Simulation summary

| Crystal | Space group | Case | Theory | Result |
|---|---|---|---|---|
| Hg<sub>2</sub>PdRb<sub>2</sub>Cl<sub>8</sub> | No. 12 | neutral Hg-on-Rb antisite defect (Hg<sub>Rb</sub>), supercell of 26 atoms | rMS-RPBEl | total spin moment m<sub>s</sub> of the cell 1 μB; maximum local spin moment 0.393 μB |
| scheelite-type VScO<sub>4</sub> | No. 88 | neutral vacancy on the Sc sublattice (v<sub>Sc</sub>), 24 atoms per supercell, pure elements as reference | r2SCAN+D3(BJ) | defect formation energy 15.01 eV |